Computed values

SrAu₃In₃ (space group Pmmn, no. 59), relaxed using the r2SCAN functional, a the shortest axis and c the longest
functional: PBEsol + Boltzmann transport with a constant mean free path
remark: the same calculation in r2SCAN missed its lab check
apparent carrier density 1/(e·abs(⟨RH⟩)) at 295 K: 5.14 ×10²² cm⁻³
Hall mobility at 295 K divided by the mean free path in nm: 0.687 cm2/V·s

LaIr₂Ge₂ (space group P4/nmm, no. 129), r²SCAN geometry
functional: PBEsol + Boltzmann transport with a constant mean free path
remark: the same calculation in r2SCAN missed its lab check; so anisotropic that a polycrystal's value can lie far from the mean
apparent carrier density 1/(e·abs(⟨RH⟩)) at 295 K: 1.95 ×10²² cm⁻³
Hall mobility at 295 K divided by the mean free path in nm: 2.02 cm2/V·s